O4 Sn1 Ti1 [No. 65]; HSE06; net magnetic moment: 0.0 μB/atom
Li3 Ni8 Y1 [No. 160]; r2SCAN (remark: the magnetic order is undecided); net magnetic moment: 0.0 μB/atom
2H-LiNbS₂; r2SCAN+rVV10; net magnetic moment: 0.0 μB/atom
Ac3 Al1 S6 [No. 36]; r2SCAN+rVV10; net magnetic moment: 0.0 μB/atom
S2 Sb1 Sc4 [No. 63]; r2SCAN+rVV10; net magnetic moment: 0.0 μB/atom
Na2 O4 Si1 Zn1 [No. 7]; HSE06; net magnetic moment: 0.0 μB/atom
ZrIrZn [Cmcm]; PBEsol; net magnetic moment: 0.0 μB/atom
Cd2 In1 Li1 Te4 [No. 121]; r2SCAN+rVV10; net magnetic moment: 0.0 μB/atom